Simulation summary

Compound; Space group; System; Functional; Remark; Binding energy (positive for attraction) [eV]
Mo; Im-3m; N_i–N_i defect pair, 2.49 Å pair in a 108-site cell, 4 Mo in the first shell of each N, 1 host atom common to both; RPBE on rescaled r2SCAN geometries; "not checked against measurements; the interaction reaches far, so further shells and periodic images may matter"; -0.507